compound  symmetry  system  theory  remark  result
α-Al<sub>2</sub>O<sub>3</sub>  -  substitutional C impurity at the O site next to a substitutional F impurity at the O site, charge +1, spin 1, about C1 symmetry, nucleus: F with 2 Al at 1.87 to 1.97 Å, part of the defect, 2.74 Å from the atom with the most spin  r²SCAN on HSE06 geometries  the ground state is unsure  ∫(ρ↑ − ρ↓) dV over the atom's Voronoi cell 0.002 electrons
cassiterite (SnO<sub>2</sub>)  -  substitutional Ta impurity at the Sn site next to a substitutional Zn impurity at the Sn site, charge 0, spin 1/2, about Cs symmetry, nucleus: Sn with 6 O at 2.05 to 2.08 Å, 4.8 Å from the atom with the most spin, mean of 2 alike  PBEsol on HSE06 geometries  -  ∫(ρ↑ − ρ↓) dV over the atom's Voronoi cell -0.001 electrons
m-HfO<sub>2</sub>  -  substitutional Al impurity at the Hf site next to a substitutional Ta impurity at the Hf site, charge -1, spin 1/2, about C1 symmetry, nucleus: Hf with 7 O at 2.03 to 2.25 Å, 3.38 Å from the atom with the most spin  r²SCAN on HSE06 geometries  -  ∫(ρ↑ − ρ↓) dV over the atom's Voronoi cell 0.007 electrons
BN  F-43m  Mg on B's site next to Mg on B's site, charge 0, spin 1, about C2v symmetry, nucleus: N with 2 B at 1.46 to 1.47 Å and 2 Mg at 1.86 Å, with the most spin  r²SCAN on HSE06 geometries  probably depends on the cell's size  ∫(ρ↑ − ρ↓) dV over the atom's Voronoi cell 0.456 electrons
3C-SiC  F-43m  Mn on Si's site, 3C polytype, charge +1, spin 1, about Td symmetry, nucleus: Si with 4 C at 1.88 to 1.91 Å, 3.1 Å from the atom with the most spin, mean of 12 alike  DD-PBE0 on HSE06 geometries  may be spin-contaminated  ∫(ρ↑ − ρ↓) dV over the atom's Voronoi cell 0.010 electrons
zircon-type HfSiO<sub>4</sub>  -  substitutional F impurity at the O site next to a substitutional Ti impurity at the Hf site, charge -1, spin 1, about Cs symmetry, nucleus: Hf with 8 O at 2.10 to 2.31 Å, 3.55 Å from the atom with the most spin  DD-PBE0 on HSE06 geometries  -  ∫(ρ↑ − ρ↓) dV over the atom's Voronoi cell 0.004 electrons
monoclinic ZrO<sub>2</sub>  -  substitutional Mo impurity at the Zr site, charge +1, spin 1/2, about C1 symmetry, nucleus: Zr with 7 O at 2.05 to 2.27 Å, 3.43 Å from the atom with the most spin  PBEsol on HSE06 geometries  -  ∫(ρ↑ − ρ↓) dV over the atom's Voronoi cell 0.009 electrons
C  Fd-3m  Sn on C's site next to a vacancy of C, charge +1, spin 1/2, about C2h symmetry, nucleus: Sn with 6 C at 2.09 to 2.10 Å, part of the defect, 2.09 Å from the atom with the most spin  r²SCAN on HSE06 geometries  -  ∫(ρ↑ − ρ↓) dV over the atom's Voronoi cell 0.000 electrons
zincblende GaAs  F-43m, No. 216  Ga-on-As antisite next to the As vacancy, charge 0, spin 1/2, about C1 symmetry, nucleus: Ga with 3 As at 2.43 to 2.51 Å and 1 Ga at 2.48 Å, 2.48 Å from the atom with the most spin  PBEsol on HSE06 geometries  -  ∫(ρ↑ − ρ↓) dV over the atom's Voronoi cell 0.112 electrons
bixbyite In<sub>2</sub>O<sub>3</sub>  -  substitutional Mg impurity at the In site next to a substitutional Sn impurity at the In site, charge +1, spin 1/2, on the In site with 6 O at a mean 2.18 Å and the In site with 6 O at a mean 2.19 Å, about C1 symmetry, nucleus: Sn with 6 O at 2.06 to 2.10 Å, part of the defect, 5.13 Å from the atom with the most spin  PBEsol on HSE06 geometries  -  ∫(ρ↑ − ρ↓) dV over the atom's Voronoi cell 0.000 electrons
diamond-cubic Ge  Fd-3m, No. 227  W on a lattice site, at the measured lattice, charge -1, spin 1/2, about D2d symmetry, nucleus: Ge with 4 Ge at 2.45 Å, 6.17 Å from the atom with the most spin, mean of 4 alike  r²SCAN on HSE06 geometries  -  ∫(ρ↑ − ρ↓) dV over the atom's Voronoi cell 0.005 electrons
rutile TiO<sub>2</sub>  P4<sub>2</sub>/mnm, No. 136  substitutional Cr impurity at the Ti site, charge -1, spin 3/2, about D2h symmetry, nucleus: Ti with 6 O at 1.93 to 2.02 Å, 3.54 Å from the atom with the most spin, mean of 4 alike  r²SCAN on HSE06 geometries  -  ∫(ρ↑ − ρ↓) dV over the atom's Voronoi cell 0.015 electrons
α-GaN  -  substitutional Fe impurity at the Ga site next to a substitutional P impurity at the N site, charge 0, spin 5/2, about C3v symmetry, nucleus: P with 3 Ga at 2.22 Å and 1 Fe at 2.25 Å, part of the defect, 2.25 Å from the atom with the most spin  HSE06  -  ∫(ρ↑ − ρ↓) dV over the atom's Voronoi cell 0.183 electrons; PAW-sphere s spin population of the atom 0.016 electrons; net p-electron spin within the atom's projector augmented-wave sphere 0.094 electrons; d-projected spin magnetization within the atom's PAW sphere 0.006 electrons
wurtzite ZnO  -  substitutional Ag impurity at the Zn site next to a substitutional N impurity at the O site, charge +1, spin 1/2, about Cs symmetry, nucleus: Ag with 1 N at 2.12 Å, 2 O at 2.32 to 2.33 Å and 1 Zn at 2.71 Å, part of the defect, 2.12 Å from the atom with the most spin  DD-PBE0 on HSE06 geometries  this charge is never the stable one; the ground state is unsure  ∫(ρ↑ − ρ↓) dV over the atom's Voronoi cell -0.039 electrons
A-La<sub>2</sub>O<sub>3</sub>  -  substitutional Al impurity at the La site next to the O vacancy, charge -2, spin 1, on the O site with 4 La at a mean 2.39 Å, about C1 symmetry, nucleus: La with 7 O at 2.31 to 2.75 Å, 8.73 Å from the atom with the most spin  DD-PBE0 on HSE06 geometries  the ground state is unsure; probably depends on the cell's size  ∫(ρ↑ − ρ↓) dV over the atom's Voronoi cell 0.007 electrons
cubic GaP  -  substitutional Mn impurity at the Ga site, charge 0, spin 2, about C3v symmetry, nucleus: P with 4 Ga at 2.35 to 2.36 Å, 5.95 Å from the atom with the most spin, mean of 6 alike  r²SCAN on HSE06 geometries  -  ∫(ρ↑ − ρ↓) dV over the atom's Voronoi cell 0.006 electrons